- AgF (space group P63/mmc, no. 194), biaxially strained by -1.2% in the (0001) plane: PBEsol density of states within about 0.2 eV of the Fermi level 0.310 states/eV per atom, mean Fermi velocity 1.384 10⁵ m/s, energy relative to the unstrained cell 0.797 meV/atom, mean in-plane stress, positive in tension -0.835 GPa